SiO2 (amorphous, dried, strained exposed Si, 1.4 free OH/nm²), SiCl4 adsorbed, 1.45 nm² periodic slab, gas held at 10 Pa
functional: transition-state theory on ωB97M-V//r2SCAN+rVV10
remark: not checked against measurements; one patch of a glass that a learned potential made; the slab has a lower form
log10 of the equilibrium fractional coverage by the intact molecule, ignoring reactions (250 °C): -6.8

amorphous Si3N4 with 4.3 NH2 and 4.3 NH per nm², Mo(CO)6 adsorbed on a full inhibitor layer of HCOOH (bound by HCOOH + NH2* → CHO2* + NH3; 4.3 per nm²), 1.16 nm² cell, gas at 10 Pa
functional: transition-state theory on rev-vdW-DF2//r2SCAN+rVV10
remark: not checked against measurements; one patch of a glass that a learned potential made; the slab has a lower form; with estimated vibrations
log10 of the equilibrium fractional coverage by the intact molecule, ignoring reactions (250 °C): -8.9